Calculated properties

crystal & space group & case & functional & remark & result \\
\hline
amorphous In-Ga oxide (In:Ga = 1:2) & - & In atom (bonded to 6 O at 2.08 to 2.36 Å), defect-free, quenched sample 1 & LAK on r2SCAN geometries & such values missed their lab check, which had only other elements; a learned potential made the glass; the sign means little, as η is near 1 & quadrupole coupling C_Q of ¹¹⁵In -219 MHz \\
BiBa$_2$Sb$_2$ & Immm & r2SCAN-relaxed structure, a < b < c & hybrid DFT (HSE06) & without dispersion, so weakly bound layers or chains may lie too far apart & ballistic conductance per area (across the (001) plane) 0.0510 ×10¹⁵ S/m²; ballistic conductance per area (across the (100) plane) 0.211 ×10¹⁵ S/m²; ballistic conductance per area (across the (010) plane) 0.433 ×10¹⁵ S/m²; ballistic conductance per area (across the (110) plane) 0.307 ×10¹⁵ S/m²; ballistic conductance per area (across the (101) plane) 0.193 ×10¹⁵ S/m²; ballistic conductance per area (across the (011) plane) 0.346 ×10¹⁵ S/m² \\
ordered Sc$_{0.125}$Al$_{0.875}$N & Cm & interstitial carbon (C$_{i}$), ordered alloy & hybrid DFT (HSE06) & - & distance from the C atom to its nearest neighbour, N (charge +4) 1.37 Å; distance from the C atom to its nearest neighbour, N (charge +3) 1.44 Å; distance from the C atom to its nearest neighbour, N (charge +2) 1.52 Å; distance from the C atom to its nearest neighbour, N (charge +1) 1.25 Å; distance from the C atom to its nearest neighbour, N (charge 0) 1.33 Å; distance from the C atom to its nearest neighbour, N (charge -1) 1.40 Å \\
additional O atom in a-WSi$_2$ & - & ground-state site, average across supercells & DFT (r2SCAN) & a learned potential made the glass & distance from O to the nearest host atom 1.71 Å; coordination number of O 3 \\
interface between SiO$_2$ and Si(001) in model 2 & - & Si dangling bond (backed by three Si, a model of the Pb1 centre) near the interface, 1.1 Å into the Si from interface 2, total charge -1, reaction: Si-H + H in a bond of the channel → bare Si + H2 & hybrid DFT (HSE06) & one path at one site in one model; the bonds that change differ from those named; this method missed its lab check & forward barrier 0.68 eV; reverse barrier 0.70 eV; reaction energy (final less initial state) -0.02 eV \\
MoSi$_2$ & I4/mmm & tungsten replacing molybdenum (W$_{Mo}$) & PBEsol + defect scattering theory & not checked against measurements; only the initial slope, as a whole at.% may add far less; spin-orbit coupling would change it & residual resistivity in the dilute limit (averaged over directions) 0.557 μΩ cm per at.% \\
SiMe2Cl2 adsorbed on bare Rh(111) & - & coverage 1.01 per nm², intact & r2SCAN+rVV10 & this method missed its lab check; at best metastable, as a reacted form is lower in r2SCAN+rVV10 & adsorption energy (negative if bound) -0.88 eV \\
interstitial H near the interface of HfO2/SiO2 on Si(110) & - & 2.7 Å into the amorphous SiO2 from interface 3, the second interface of SiO2 with HfO2, bonded to 1 O at charge +1, bonded to 2 Hf at charge -1 & TASK & one site in one model; its depth differs with its charge; the same calculation in HSE06 missed its lab check & transition level above valence band of Si (+1/-1) 0.62 eV \\
NiAl(110) slab with one In atom substituted at the Al site 2.1 Å below its Al/Ni-terminated surface & - & - & r2SCAN+rVV10 on rescaled rev-vdW-DF2 geometries & the same calculation in rev-vdW-DF2 missed its lab check on pure metals & substitution energy (In taken from gaseous InH3 minus 3/2 H2, Al returned to solid Al) -0.38 eV; segregation energy (from the like site 4.2 Å deep, negative if this site is favored) 0.11 eV \\
InGaZnO$_4$ (amorphous, bare surface) & - & surface O atom (bonded to Ga, Zn and In, and to In of the adsorbate; 1.8 Å below the adsorbate-free surface's top heavy atom) beside intact adsorbed InCl3, areal coverage of 0.86 per square nanometer & HSE06 ΔSCF on r2SCAN+rVV10 geometries & its lab check passed, but had no case like this; one small patch, and a learned potential made the glass & core-level O 1s binding energy (from the vacuum level of the adsorbate-free surface, calibrated to one measured line) 536.50 eV; core-level O 1s binding-energy shift (relative to the substrate's own line) 0.46 eV \\
H-atom loss on electron ionization of gaseous SiHF$_2$Cl (products: SiF$_2$Cl⁺ + H + 2 e⁻) & - & - & r2SCAN-D4//ωB97X-D3(BJ) & not checked against measurements & thermochemical threshold energy at 0 K 12.60 eV \\
(0001)-oriented α-Al$_2$O$_3$ with its surface hydroxylated to 15.3 bridging OH per nm² & - & C atom (in C7H9Ru; bonded to 3 H and C) of the adsorbed product of the step O-H* + Ru(EtCp)2 → O-Ru(EtCp)* + EtCpH, areal coverage of 0.73 per square nanometer & r2SCAN on r2SCAN+rVV10 geometries & the product may have lower forms & Bader charge of C (ground state) 0.05 e; Bader charge of C (with the core hole, counting its charge) -1.10 e; adsorbate's gain of Bader electrons with the core hole (which overstates the charge transfer) 0.11 \\
gas-phase ion-pair formation e⁻ + AlCl2(OtBu) → AlCl(OtBu)⁺ (rearranged) + Cl⁻ + e⁻ & - & - & PBE0-D3(BJ)//ωB97X-D3(BJ) & not checked against measurements & thermochemical threshold energy at 0 K 8.37 eV \\
amorphous Ga-Zn-O with Ga:Zn = 5:1 & - & Ga atom (bonded to 5 O; 2.77 Å from the defect) at interstitial H (charge -1; as H on metal; nearest metals Ga at 1.6 Å, Ga at 2.5 Å, Ga at 2.8 Å, Ga at 3.0 Å and Ga at 3.3 Å) & DFT (r2SCAN) & such values missed their lab check; a learned potential made the glass; usually not the lowest form at this charge; the sign means little, as η is near 1 & quadrupole coupling C_Q of ⁷¹Ga -13.8 MHz; field-gradient asymmetry η 0.91 \\
two-atom system of uncharged Zn and Hg in free space & - & lowest electronic state found, positive when Hg carries the partial positive charge & scalar-relativistic r2SCAN & - & dipole moment (1.4 Å apart) 0.48 D; dipole moment (1.5 Å apart) 0.52 D; dipole moment (1.6 Å apart) 0.52 D; dipole moment (1.8 Å apart) 0.49 D; dipole moment (2 Å apart) 0.43 D; dipole moment (2.2 Å apart) 0.35 D \\
amorphous phase of In-Ga-Zn-O with 1:3:2 cation stoichiometry & - & O atom (bonded to 1 In, 1 Ga and 1 Zn; 3.15 Å from the defect) at interstitial H (charge -1; as a hydroxyl; nearest metals Ga at 2.4 Å, In at 2.7 Å, In at 2.8 Å, Ga at 3.1 Å and Zn at 3.4 Å) & LAK on r2SCAN geometries & such values missed their lab check; a learned potential made the glass; metals trap two of the electrons, and in HSE06 such forms are almost never as stable as charge +1 & quadrupole coupling C_Q of ¹⁷O 5.71 MHz \\